{"compound": "gaseous Y(iPr-fmd)", "system": "name: (N,N'-diisopropylformamidinato)yttrium", "method": "ωB97X-D3(BJ)", "Hirshfeld charge of the yttrium atom [e]": 0.15, "Hirshfeld charge on the N,N'-diisopropylformamidinato ligand [e]": -0.15}